Calculated properties

Calculations on the nearest metal to an H on metal at an O vacancy holding two H (charge 0) in amorphous InGaZnO4 with a low mass density of 5.53 g cm⁻³ with HSE06 on r²SCAN geometries (remark: such values missed their lab check; a learned potential made the glass; some sites include a lasting rearrangement of the glass) yield a size of the quadrupole coupling C_Q of ⁷¹Ga (highest of 6 sites where that is Ga) of 25.2 MHz and a scatter (1σ) of the size of the quadrupole coupling C_Q of ⁷¹Ga (over 6 sites where that is Ga) of 6.4 MHz.